AuCu2 (I4/mmm, #139), +1% uniaxial strain along [110]
functional: GGA-PBEsol
DOS within ~0.2 eV of E_F: 0.299 states/eV per atom
Fermi velocity averaged over the Fermi surface: 10.27 10⁵ m/s
ΔE vs. the undeformed cell: 0.448 meV per atom
stress along the uniaxial loading direction (positive for tension): 1.048 GPa